Q: What does SOGGA give for Cd5HgS2Te4 (P3m1, trigonal)?
A: The enthalpy of formation is -0.32 eV atom⁻¹.